{"formula": "rhombohedral CdZn6S7", "sg": "R3m", "xc": "HISS", "computed band gap Eg [eV]": 3.32}